Computed values

low-density a-InGaZnO$_{4}$ (ρ = 5.53 g/cm³), Ga atom (bonded to 4 O; 3.89 Å from the defect) at an O vacancy holding one H (charge -1; as H on metal; the missing O was bonded to 1 In, 1 Ga and 1 Zn; nearest metals Zn at 1.8 Å, In at 2.4 Å, Ga at 2.8 Å, In at 2.9 Å and Zn at 3.0 Å); LAK on r2SCAN geometries (remark: such values missed their lab check; a learned potential made the glass; metals trap two of the electrons, and in HSE06 such forms are almost never as stable as charge +1; includes a lasting rearrangement of the glass); quadrupole coupling C_Q of ⁷¹Ga: -15.9 MHz